According to HSE06, an ordinary bond between two Si atoms close to where nitrided SiO2 meets the (001) face of silicon (1.2 Å from interface 1 into the Si, bonds to 1 N and 3 Si) (remark: one site in one model; shallow levels aren't counted) has a defect charge stable across the Si bandgap of 0.00 e.